At the DFT-r2SCAN level, the (151) surface of orthorhombic Co$_{4}$NiIr$_{5}$ [No. 38] shows a surface energy of 2.59 J/m2. At the DFT-r2SCAN level, Ge [R-3c] shows a total magnetic moment per atom of 0.00 μ_B/atom.